amorphous SiO2 with 4.1 OH per nm², band of the bend of OH bonded to Hf and Si (mixed with the torsion of OH bonded to Si; the lower in wavenumber of 2 such; one mode per cell) at the reacting site before the step O-H* + (O)2HfCl2* → (O)3HfCl* + HCl (earlier: HfCl4 binds at O-H and loses Cl as HCl, then the grafted group loses Cl as HCl to another O-H), 1.5 nm² cell; rev-vdW-DF2 (remark: not checked against measurements; one small patch, and a learned potential made the glass; less sure, as it couples to atoms that were held); absolute IR intensity A per cell (E-field perpendicular to the surface): 17 km/mol
H-covered Si(001)-2×1, band of the twist of SiH2 bonded to two Si (2 modes per cell) at the reacting site before the step H* + H* → H2(g) (with both atoms from the first of two neighbouring top atoms that aren't dimerised (SiH-H and SiH-H); each site atom also has an outer H), 2.4 nm² cell; PBEsol (remark: not checked against measurements); absolute IR intensity A per cell (E-field perpendicular to the surface): 0.0 km/mol
(0001) surface of β-Si3N4 bearing 6.0 NH2 and 6.0 NH per square nanometer, band of the scissor of NH2 bonded to Mo (one mode per cell) at the reacting site after the step N-MoCl4* + NH3 → N-MoCl3(NH2)* + HCl (earlier: MoCl5 binds at N-H and loses Cl as HCl; one surface proton had also moved), simulation cell of 1.5 nm²; r2SCAN+rVV10 (remark: not checked against measurements; the product may have lower forms); absolute IR intensity A per cell (E-field perpendicular to the surface): 19 km/mol
(2×1) reconstruction of clean Ge(001), band of the Si-Si stretch of SiH3 bonded to Si (one mode per cell) at the reacting site after the step Si2H6(g) → Si2H5* + H* (at neighbouring atoms of two dimers in one row (bare Ge and bare Ge)), simulation cell of 2.6 nm²; PBEsol (remark: not checked against measurements; the product may have lower forms); absolute IR intensity A per cell (E-field perpendicular to the surface): 1.2 km/mol
hydroxylated α-Al2O3(0001) with a bridging OH density of 15.3 nm⁻², band of the bend of OH bonded to two Al (the lower in wavenumber of 2 such; 2 modes per cell) at the reacting site before the step O-H* + Hf(OMe)4 → O-Hf(OMe)3* + MeOH, simulation cell of 1.4 nm²; rev-vdW-DF2 (remark: not checked against measurements; less sure, as it couples to atoms that were held); absolute IR intensity A per cell (E-field perpendicular to the surface): 3.4 km/mol